compound & system & method & remark & net Al growth per cycle (100 °C) [atoms/nm²] & net Ni growth per cycle (100 °C) [atoms/nm²] \\
\hline
thermal ALD of NiAl on Al-terminated NiAl(100) from Ni(Me-amd)2, then AlH3(N(CH3)3) & doses: 10 Pa for 2 s then 100 Pa for 10 s, with 5 s purges, Me-amd: N,N'-dimethylacetamidinate & a mean-field microkinetic model on rev-vdW-DF2 (worse than guessing on published processes) & this model missed its lab check; growth from the precursor alone may be false; the precursor already loosens a ligand as it lands; the model has no sink for the precursor's carbon, so any that stays limits growth; saturation is unsure, as dense layers rebuild the surface; by-products leave only because the model's crowding weakens their binding; unlimited, CVD-like growth from an endless supply of gas, off the film's composition, with solid C favoured; the co-reactant alone keeps depositing its own metal; not yet steady & 480 & 5.0 \\